Simulation summary

At the ωB97M-V/C-PCM//B3LYP-D4 level, the aqueous oxidation of the Si-Si bond of Si(OSiH3)(SiH3)(OH)-SiH3 (a cluster model of silicon with oxygen) by peracetic acid (extra explicit H2O: 3, etchant: 1 mol/L, reaction type: multistep oxidation) (remark: this method missed its lab check) shows a Gibbs energy of the intermediate relative to the separated reactants (adduct, 25 °C) of 69.2 kJ/mol and a Gibbs energy of the second transition state relative to the separated reactants (Si-O forms, Si-Si breaks and O-O breaks, 25 °C) of 88.4 kJ/mol.

At the ωB97M-V/SMD//B3LYP-D4 level, OH⁻ attack on the Ge-Ge bond of Ge(OGeH3)(GeH3)2-GeH3 in aqueous solution (cluster model of native-oxide-covered germanium) (extra explicit H2O: 3, etchant: 1 mol/L, pathway: direct, no adduct) (remark: this method missed its lab check; a structure keeps a stray imaginary mode) shows a Gibbs energy of the intermediate relative to the separated reactants (with the bond broken and a new group on the center, 25 °C) of 55.3 kJ/mol.

At the LC-ωPBE-D3(BJ)/SMD//B3LYP-D4 level, the aqueous cleavage of the Sn-O bond of Sn(CH3)(OH)2-OSn(OH)2CH3 (a cluster model of a tin-oxo resist) by HF with H3O⁺ (3 further explicit waters, etchant at 1 mol/L, its parts already together, a path on which the metal first binds the new group) (remark: this method missed its lab check; includes the metal's uptake of water; the metal may hold too few waters; forms with a further bridge, which can be much lower, were left out) shows a Gibbs energy of the intermediate relative to the separated reactants (with the bond whole and a new group other than water on the metal, 25 °C) of -91.5 kJ/mol, a Gibbs energy of the second transition state relative to the separated reactants (Sn-O breaks and H transfer, 25 °C) of -55.0 kJ/mol and a Gibbs energy of the product complex relative to the separated reactants (25 °C) of -76.8 kJ/mol.

At the LC-ωPBE-D3(BJ)/SMD//B3LYP-D4 level, H3PO4-induced Si–Si bond scission in the silicon model cluster Si(SiH3)F2–SiH3 in the aqueous phase (microsolvated by 3 extra waters, 1 mol/L etchant, associative route) (remark: this method missed its lab check) shows a Gibbs energy of the intermediate relative to the separated reactants (adduct, 25 °C) of 14.0 kJ/mol.